Calculated properties

According to vdW-DF3-opt2, PtAg3Ga4 (space group R3) has a density of states within about 0.2 eV of the Fermi level of 0.385 states/eV per atom.

At the HSE level, MgVSe2 (space group C2/m, #12) shows a formation energy of -1.39 eV per atom.